an NbOI2-type monolayer of NbOCl2, at +4% strain along the halogen-bridged axis with the other axis held, uniform polarization reversal at fixed lattice, s is the path length over all atoms / r2SCAN+rVV10 (remark: not checked against measurements) / E − E_start at s = 0.04 Å 3.0 meV per 8-atom cell / E − E_start at s = 0.09 Å 12.3 meV per 8-atom cell / E − E_start at s = 0.13 Å 17.3 meV per 8-atom cell / E − E_start at s = 0.18 Å 10.5 meV per 8-atom cell / E − E_start at s = 0.24 Å 5.7 meV per 8-atom cell